InMoO4 [Cmmm] by PBEsol+U+SOC => electron band mass 1.23 m0
KSrRhH6 [F-43m] by PBEsol => electron band mass 0.59 m0
Cs2Cu6S2TeSe [Cm] by r²SCAN => electron band mass 0.51 m0
ordered Pb5MgTe1.5Se3S1.5 [I4/mmm] by N12 (remark: doubtful: the gap is so narrow that the bands may be inverted) => electron band mass 0.13 m0
PbFAt [P4/nmm] by r²SCAN+rVV10 => electron band mass 0.35 m0
Ca2Pb4Te2Se3S [Pmmm] by LDA => electron band mass 0.19 m0
AgZnGaS3 [Cm] by PBEsol => electron band mass 0.14 m0
Al5InAs6 [Pm] by TPSS (remark: doubtful) => electron band mass 0.32 m0